Calculated properties

crystal; space group; theory; result; measured
hexagonal MgB2; -; PBEsol; "mean linear thermal expansion at 300 K in the full quasi-harmonic approximation by PBEsol 8.9 10⁻⁶/K; share of the other modes' expansion at 300 K that stiffening modes cancel, by PBEsol 0.0 %"; linear thermal expansion coefficient 8.3 10⁻⁶/K (298 K, approximate value)
HfZr5; P-62m; PBEsol; "mean linear thermal expansion at 300 K in the full quasi-harmonic approximation by PBEsol 6.2 10⁻⁶/K; share of the other modes' expansion at 300 K that stiffening modes cancel, by PBEsol 0.0 %"; -
NdRe2Si2; #74; PBEsol, fully quasi-harmonic; mean linear thermal expansion at 300 K in the full quasi-harmonic approximation by PBEsol 6.6 10⁻⁶/K; -
MgPd6BBi; #216; PBEsol; "mean linear thermal expansion at 300 K in the full quasi-harmonic approximation by PBEsol 13.9 10⁻⁶/K; share of the other modes' expansion at 300 K that stiffening modes cancel, by PBEsol 0.0 %"; -
NdP; #225; PBEsol, fully quasi-harmonic; mean linear thermal expansion at 300 K in the full quasi-harmonic approximation by PBEsol 9.3 10⁻⁶/K; -
HoB2C2; P4/mbm; PBEsol, fully quasi-harmonic; mean linear thermal expansion at 300 K in the full quasi-harmonic approximation by PBEsol 6.4 10⁻⁶/K; -
Sc2Rh5GaB2; #127; PBEsol; "mean linear thermal expansion at 300 K in the full quasi-harmonic approximation by PBEsol 8.9 10⁻⁶/K; share of the other modes' expansion at 300 K that stiffening modes cancel, by PBEsol 0.0 %"; -
Zr5Sn4; #193; PBEsol; "mean linear thermal expansion at 300 K in the full quasi-harmonic approximation by PBEsol 9.3 10⁻⁶/K; share of the other modes' expansion at 300 K that stiffening modes cancel, by PBEsol 0.0 %"; -
CoAl3O6; #146; PBEsol; "mean linear thermal expansion at 300 K in the full quasi-harmonic approximation by PBEsol 5.7 10⁻⁶/K; share of the positive part of the expansion at 300 K that modes with a negative Grüneisen parameter cancel, by PBEsol 0.0 %"; -
La3MgO; #221; PBEsol; "mean linear thermal expansion at 300 K in the full quasi-harmonic approximation by PBEsol 11.4 10⁻⁶/K; share of the positive part of the expansion at 300 K that modes with a negative Grüneisen parameter cancel, by PBEsol 0.0 %; absolute value of the change of pressure for each kelvin at fixed volume and 300 K by PBEsol 1.95 MPa/K"; -
Li3RhHg4; #229; PBEsol; "mean linear thermal expansion at 300 K in the full quasi-harmonic approximation by PBEsol 26.0 10⁻⁶/K; share of the other modes' expansion at 300 K that stiffening modes cancel, by PBEsol 0.0 %; product of the bulk modulus at 0 K and the squared mean linear expansion at 300 K by PBEsol 35.8 J/(m³ K²)"; -
ZrBeP; #194; PBEsol; "mean linear thermal expansion at 300 K in the full quasi-harmonic approximation by PBEsol 10.8 10⁻⁶/K; share of the positive part of the expansion at 300 K that modes with a negative Grüneisen parameter cancel, by PBEsol 0.0 %"; -
Zr5Ir3N; #193; PBEsol; "mean linear thermal expansion at 300 K in the full quasi-harmonic approximation by PBEsol 9.3 10⁻⁶/K; share of the other modes' expansion at 300 K that stiffening modes cancel, by PBEsol 0.0 %"; -
LuCuAs2; #129; PBEsol; "mean linear thermal expansion at 300 K in the full quasi-harmonic approximation by PBEsol 15.3 10⁻⁶/K; share of the other modes' expansion at 300 K that stiffening modes cancel, by PBEsol 0.0 %"; -
rock-salt LaTe; -; PBEsol; "mean linear thermal expansion at 300 K in the full quasi-harmonic approximation by PBEsol 11.3 10⁻⁶/K; share of the positive part of the expansion at 300 K that modes with a negative Grüneisen parameter cancel, by PBEsol 4 %"; linear thermal expansion coefficient 18 10⁻⁶/K (293 to 573 K, X-ray)
TiRh9; #83; PBEsol; "mean linear thermal expansion at 300 K in the full quasi-harmonic approximation by PBEsol 8.7 10⁻⁶/K; share of the other modes' expansion at 300 K that stiffening modes cancel, by PBEsol 0.0 %; mismatch with 8 × 10⁻⁶/K of the mean linear thermal expansion from 300 to 1000 K by PBEsol 0.9 10⁻⁶/K"; -